DFT results

RuO2 (P42/mnm) by PBE (remark: doubtful: it includes the strain energy of another functional's geometry) -> formation energy -1.04 eV per atom [expt.: formation enthalpy = -305 kJ/mol]